At the hybrid DFT (HSE06) level, Ge on the Zr site next to Ga on the Zr site in monoclinic ZrO2 in P2_1/c, No. 14 (charge 0, spin 1/2, about C1 symmetry, nucleus: Zr with 7 O at 2.09 to 2.25 Å, 3.36 Å from the atom with the most spin) (remark: a lower, rearranged state exists; the isotropic part lacks core polarization) shows an anisotropic component (A∥ − A_iso)/2 of the ⁹¹Zr hyperfine tensor of 0.22 MHz.